Calculated properties

According to optB88-vdW//rev-vdW-DF2, c-[C(CH₂CH₃)(O)CHCCHCH]* + O* → c-[C(CH₂CH₃)(O)CHCCCH]* + OH* on Ir(100) (remark: not checked against measurements) has an energy change of the surface reaction, each species adsorbed on its own of -0.08 eV.
At the RPBE on r²SCAN geometries level, Au diffusion by exchange with a vacancy in orthorhombic ZrSi₂ (zirconium disilicide) [Cmcm, No. 63] (Zr-site substitution with a V_Zr partner, c < a < b setting) (remark: not checked against measurements) shows an impurity–vacancy binding energy (positive if attractive) of 0.10 eV.